Simulation summary

With r²SCAN+rVV10, we obtain for the cubic YH2 (111)/cubic CdTe (111)B interface, lattice match 2 a shortest interatomic distance across the interface of 2.65 Å and an interface dipole of -1.94 eV.